Simulation summary

Within DFT-PBEsol, SrLu₂O₄ (Fd3̄m, no. 227) is found to have a formation energy of -3.38 eV per atom.